With r2SCAN+D4, we obtain for Lu2CCl2 (R-3m) an electron effective mass for density of states calculations of 2.71 mₑ, a minimum CB to CB+1 separation ΔE_min around the CBM of 3.47 eV, a lightest principal electron mass of 0.35 mₑ, a heaviest principal electron mass of 46.06 mₑ, a vertical energy gap from the conduction band edge to the next band up of 3.55 eV and a hole density-of-states effective mass of 5.11 mₑ.